According to r2SCAN, CsLiCuAgBr4 in No. 5 has a formation enthalpy of -1.23 eV/atom.
At the PET-OMat-S (machine-learned potential) level, Hf3Cu2Zn in No. 123 shows a Voigt–Reuss–Hill shear modulus of 32.10 GPa, an E_VRH of 88.37 GPa, a C11 of 140.0 GPa, a C12 of 108.2 GPa, a C13 of 110.3 GPa and a C33 of 137.2 GPa.